Calculated properties

amorphous HfO2 surface bearing 6.7 OH groups per nm², reaction O-H* + Ru(acac)3 → O-Ru(acac)2* + Hacac (Ru(acac)3 = tris(acetylacetonato)ruthenium), lateral cell area: 2.39 nm²
functional: r2SCAN+rVV10
remark: this method missed its lab check on barriers; one patch of a glass that a learned potential made
activation energy from the adsorbed state: 1.30 eV
saddle-point energy relative to the isolated reactants: -0.26 eV

bare Ru(0001), bis(N,N'-diisopropylacetamidinato)cobalt adsorbed, 1.57 nm² cell
functional: r2SCAN+rVV10
remark: the adsorbed molecule has a nearly broken bond
adsorption-induced dipole moment per cell, positive if its positive end points away from the surface: 1.68 e Å
change in work function upon adsorption: -1.97 eV
zero-point vibrational energy correction to E_ads: -0.11 eV
molar entropy of adsorption (harmonic) at 250 °C and 1 bar: -350 J/(mol K)